{"compound": "MgAlTi₆N₈", "space_group": "Fm3̄m, #225", "method": "GGA-PBEsol", "formation energy from the elements [eV/atom]": -1.71}
{"compound": "Ta₃WN₄", "space_group": "P6̄m2, #187", "method": "r²SCAN", "formation energy from the elements [eV/atom]": -1.05}